Calculated properties

Calculations on Ge2BiSbTe5 (010) (space group Cm) (9.1 Å film) with DFT (LDA) yield a calculated smallest direct gap of 0.158 eV.